Simulation summary

According to optB88-vdW//rev-vdW-DF2, the elementary step Ta(NH₂)Cl₃(ad) → TaCl₃(ad) + NH₂(ad) on ε-TaN(101̄1) terminated by N atoms (remark: this method puts whole depositions too far uphill) has an energy change of the surface reaction, each species adsorbed on its own of -0.49 eV.
At the CCSD(T) with measured sublimation enthalpies level, the reaction MoOF4(g) + 5/2 SiH(CH3)3(g) → Mo(s) + 2 SiF(CH3)3(g) + 1/2 SiF4(g) + CO(g) + 5/2 H2(g) + 1/2 CH4(g) shows a reaction enthalpy ΔH at T = 298 K of -4.27 eV.